Computed values

Formula, Space group, System, Theory, Remark, Unpaired-spin count for q = +2, Unpaired-spin count for q = 0, Unpaired-spin count for q = -1, Unpaired-spin count for q = -2
Cd4BeSe5, No. 82, Vac_{Cd}, r2SCAN+rVV10 with HSE06 band edges, further charges may be stable, 0.00, 0.00, 1, 0.00